First-principles data

Crystal; Method; ΔEf [eV/atom]
columbite cadmium metaniobate; DFT (r2SCAN); -2.6